Task: estimate the PBEsol result for TaNi3Pd3Al (Fmm2).
Answer: calculated bandgap 0.00 eV

Task: estimate the PBEsol result for the (1 0 0) facet of tin mercury sulfide Sn2HgS3 (#139) (3.9-Å-thick slab).
Answer: calculated bandgap 1.05 eV

Q: What does BLYP give for intermetallic CaMg5Ga2 (#71)?
A: The calculated bandgap is 0.00 eV.

Q: What does HSE06 give for the (0 0 1) facet of scandium bismuth oxide ScBiO3 (#14) (15.0-Å-thick slab)?
A: The calculated bandgap is 4.07 eV.